Simulation summary

rutile SnO2(100) [#136], 11.9 Å film by LDA => ionization potential 8.1 eV [experiment: SnO2 (P42/mnm): ionisation energy 7.9 eV (valence band maximum relative to vacuum)]
La2SO6 [C2/c], (001) surface, 4.0 Å film by GGA-PBE => ionization potential 5.1 eV
bulk Janus 3R-MoSSe, two-dimensional crystal, 2 layers by PBE+D3(BJ) (remark: doubtful) => ionization potential 4.4 eV
InN(11-20), 3.5 Å film by GGA-PBEsol => ionization potential 5.5 eV